Simulation summary

Task: estimate the PBEsol result for PbCdSn2Te2Se2 (Pmmm).
Answer: formation energy per atom -0.35 eV per atom

Task: estimate the PBEsol result for MnHgS2 (P3m1).
Answer: formation energy per atom -0.27 eV per atom